## amorphous SiO2 with 4.1 OH groups/nm², surface O atom (bonded to Si, and to Zr of the adsorbate; accepting an H bond from O; 0.2 Å below the adsorbate-free surface's top heavy atom) beside reacted ZrCp(NMe2)3 (turned into C11H24N3Zr (with H from the slab, on O)), coverage 0.69 per nm²
r2SCAN on r2SCAN+rVV10 geometries results
remark: one small patch, and a learned potential made the glass; the surface is metastable, as it has a lower form; other products may be lower
net Bader charge of the oxygen atom in the ground state: -1.52 e
final-state partial charge on O from Bader analysis, including the charge of the core hole: -0.87 e

## InGaZnO4 in P2/m, Mg on Zn's site next to Sn on Ga's site, Ga and Zn ordered in rows, charge +1
r2SCAN results
Bader effective charge of an individual O atom at a distance of 1.0 Å from the defect center: -1.35 e
q_Bader(O) at 2.6 Å from the defect centre (mean of 2 atoms, lower-valued of 2 distinct sets there): -1.36 e
average Bader charge of 2 O atoms 2.6 Å from the defect center (higher-valued of 2 types at that distance): -1.29 e
Bader effective charge of an individual O atom at a distance of 2.7 Å from the defect center: -1.30 e
Bader effective charge of an individual Zn atom at a distance of 2.8 Å from the defect center: 1.32 e
Bader effective charge of an individual O atom at a distance of 2.8 Å from the defect center: -1.34 e

## amorphous HfO2 with 6.7 OH groups/nm², surface O atom (bonded to H and Hf, and to Ga of the adsorbate; donating an H bond to O; 1.3 Å below the adsorbate-free surface's top heavy atom) beside intact adsorbed GaEt3, coverage 0.84 per nm²
r2SCAN on r2SCAN+rVV10 geometries results
remark: one small patch, and a learned potential made the glass
net Bader charge of the oxygen atom in the ground state: -1.33 e
final-state partial charge on O from Bader analysis, including the charge of the core hole: -1.03 e

## bare RuAl(110) surface, O atom (in CO; bonded to C; one of 2 alike) of reacted W(CO)6 (split into C4O4W (on Al and Ru) and 2 × CO (on Ru)), coverage 1.00 per nm²
r2SCAN on r2SCAN+rVV10 geometries results
remark: other products may be lower
net Bader charge of the oxygen atom in the ground state: -1.14 e
final-state partial charge on O from Bader analysis, including the charge of the core hole: -0.71 e
Bader electrons gained by the adsorbate upon core-hole creation (overestimates the charge transfer): 1.01
initial-state ΔBE(O 1s) range across like atoms (max − min): 0.12 eV

## cassiterite (tin(IV) oxide), (Zn_{Sn} + H_{i}) complex, charge -1
r2SCAN results
average Bader charge of 2 O atoms 3.0 Å from the defect center: -1.29 e
Bader effective charge of an individual O atom at a distance of 3.1 Å from the defect center: -1.30 e
Bader effective charge of an individual Sn atom at a distance of 3.1 Å from the defect center: 2.56 e
Bader effective charge of an individual Sn atom at a distance of 3.2 Å from the defect center: 2.58 e
Bader effective charge of an individual O atom at a distance of 3.4 Å from the defect center: -1.30 e
Bader effective charge of an individual Sn atom at a distance of 3.8 Å from the defect center: 2.58 e

## clean α-Al2O3(0001), O atom (bonded to C and Ti, and to Al of the surface; one of 3 alike) of intact adsorbed Ti(OiPr)4, coverage 0.73 per nm²
r2SCAN on r2SCAN+rVV10 geometries results
net Bader charge of the oxygen atom in the ground state: -1.29 e
final-state partial charge on O from Bader analysis, including the charge of the core hole: -0.78 e
Bader electrons gained by the adsorbate upon core-hole creation (overestimates the charge transfer): 0.18
initial-state ΔBE(O 1s) range across like atoms (max − min): 0.36 eV

## pristine monoclinic ZrO2(-111), surface O atom (bonded to 2 Zr, and to Cl of the adsorbate; 0.1 Å above the adsorbate-free surface's top heavy atom) beside reacted Cl2 (split into Cl (on O) and Cl (on Zr)), coverage 0.75 per nm²
r2SCAN on r2SCAN+rVV10 geometries results
remark: other products may be lower
net Bader charge of the oxygen atom in the ground state: -0.93 e

## c-diindium trioxide, point defect Mg_{In}, charge -1, on the In site with 6 O at 2.18 Å, atom: O with 3 In at 2.11 to 2.20 Å and 1 Mg at 2.15 Å, 2.1 Å from the defect
r2SCAN results
net Bader charge on O in the ground state: -1.33 e
shift in the QTAIM atomic charge of O from its value in the defect-free crystal: -0.04 e

## hydroxylated β-Ga2O3(010) at a terminal OH coverage of 5.8 nm⁻² and a bridging OH coverage of 5.8 nm⁻², surface O atom (bonded to 4 Ga; 3.3 Å below the surface's top heavy atom; one of 4 alike)
r2SCAN on r2SCAN+rVV10 geometries results
net Bader charge of the oxygen atom in the ground state: -1.30 e
final-state partial charge on O from Bader analysis, including the charge of the core hole: -0.81 e
initial-state ΔBE(O 1s) range across like atoms (max − min): 0.06 eV